NP3Te4Y8 [R-3m] / DFT-r2SCAN / ⟨q_Bader⟩(Y): 1.75 e / ⟨q_Bader⟩(P): -2.10 e / ⟨q_Bader⟩(N): -2.07 e / ⟨q_Bader⟩(Te): -1.40 e
thallium samarium sulfide (TlSmS2) [R-3m] / r²SCAN+rVV10 / valence-band separation E_v1 − E_v2: 1.07 eV
C21H14BrClN2 [P-1] / r²SCAN+SOC / valence-band spin splitting: 0.00 meV / valence-band spin-splitting coefficient α: 0.00 eV Å / magnitude of the conduction-band spin splitting: 0.00 meV / spin-splitting strength α in the conduction band: 0.00 eV Å
Cu-Ag compound CuAg4 [C2/m] / DFT-r2SCAN / Fermi-level density of states: 0.27 per eV per atom
C7H8MnO7 [P3221] / r²SCAN+rVV10 / electron occupation of the 3d subshell per manganese atom: 5.2 / centroid of the occupied Mn 3d PDOS (E_VBM = 0): -1.83 eV / electron occupation of the 1s subshell per hydrogen atom: 0.4 / centroid of the occupied H 1s PDOS (E_VBM = 0): -8.34 eV / electron occupation of the 2p subshell per carbon atom: 2.3 / centroid of the occupied C 2p PDOS (E_VBM = 0): -6.07 eV
CaClHS [C2/m] / r²SCAN+rVV10 / closest H–S contact distance: 1.34 Å / closest Ca–Cl contact distance: 2.74 Å
YBi3Ru4O14 [R-3m] / DFT-r2SCAN / mean Bader atomic volume of yttrium: 12.4 Å³ / mean Bader atomic volume of bismuth: 16.5 Å³ / mean Bader atomic volume of ruthenium: 11.1 Å³ / mean Bader atomic volume of oxygen: 11.9 Å³
barium nickel arsenide (BaNiAs2) [Fmm2] / DFT-r2SCAN / plasma frequency: 3.21 eV / RMS Fermi velocity: 4.36 ×10⁵ m/s / figure of merit ρ_0λ: 21.8 ×10⁻¹⁶ Ω m² / minimum unscreened plasma frequency: 0.86 eV / maximum plasma frequency: 3.94 eV / ρλ product along the best axis: 14.9 ×10⁻¹⁶ Ω m²
yttrium cobalt silicide (Y2Co3Si5) [C2/c] / DFT-r2SCAN / total magnetic moment per atom: 0.00 μ_B/atom
VFe5Si4 [P4/mmm] / DFT-r2SCAN / closest Fe–Si contact distance: 2.35 Å / closest V–Fe contact distance: 2.48 Å
CeCm(PO4)2 [I-4m2] / DFT-HSE06 / largest absolute value of the integrated magnetization in a Cm atomic sphere: 6.53 μB / largest unsigned sphere-projected magnetic moment among cerium sites: 0.95 μB
CCoNa5O5 [P2] / r²SCAN+U / a-axis hole effective mass: 7.0 mₑ
sodium neptunium titanium oxide (NaNpTiO5) [C2/c] / r²SCAN shifted to the HSE06 gap / lowest photon energy with direct absorption coefficient α_dir ≥ 1 μm⁻¹: 3.08 eV / calculated energy difference ΔE (absorption onset minus band gap): 0.25 eV / lowest photon energy with direct absorption coefficient α_dir ≥ 10 μm⁻¹: 3.21 eV / α_dir(589 nm): 0.00 per μm / ideal PCE at 0.5 μm absorber thickness (direct transitions only): 3.7 %
BaAgGaF6 [P312] / DFT-HSE06 / calculated minimum direct band gap: 4.81 eV / calculated energy gap including spin-orbit interaction: 4.69 eV
Ag2FeGeS4 [I-4] / DFT-r2SCAN / mean atomic volume: 21.4 Å³/atom
C22H36CuN6O12 [P-1] / DFT-HSE06 / calculated band-gap energy: 3.79 eV